Computed values

Compound  Space group  Case  Method  Remark  Result
Mn3Pt  Pm-3n  spins 120° order  LDA  doubtful  energy relative to the parallel start -5.730 meV per Mn atom
hexagonal zirconium monoxide  -  at 15 GPa  HSE06  -  density of states within about 0.2 eV of the Fermi level 0.014 states/eV per atom
Sn$_2$WO$_6$  P4$_2$/mnm, tetragonal  -  PBEsol  doubtful: two programs disagree under PBEsol  reflectance at 589 nm 25.61 %
BiTi$_2$Zr$_2$Sb  I4mm, tetragonal  -  SevenNet-0 (machine-learned potential)  -  formation energy -0.51 eV per atom
Mg$_7$CdS$_6$Se$_2$  P3m1, trigonal  -  r2SCANh  -  volume 23.7 Å³ per atom
Nb5MoCo4  P4/mmm  -1.5% biaxial strain in the (001) plane  r2SCAN  -  density of states within about 0.2 eV of the Fermi level 1.139 states/eV per atom; energy relative to the unstrained cell 8.739 meV/atom; mean in-plane stress, positive in tension -5.771 GPa
HgMg$_3$S$_3$Se  Amm2, orthorhombic  -  HSE06  -  theoretical band gap 2.51 eV
Hg$_4$ZnMgS$_2$Se$_4$  Cm, monoclinic  -  HSE06  -  formation energy -0.58 eV per atom